Computed values

gaseous CuCp(NCMe)⁻, doublet, rearranged, anion of: (acetonitrile)(cyclopentadienyl)copper
functional: ωB97X-D3(BJ)
d(Cu–N): 2.760 Å